Simulation summary

compound & space group & case & functional & median mean free path of heat carriers [nm] & v$_{median}$ of heat-carrying phonons [km s⁻¹] & median relaxation time of heat-carrying phonons [ps] \\
\hline
YZnPO & R-3m & at 300 K & r2SCAN & 70 & 3.2 & 19 \\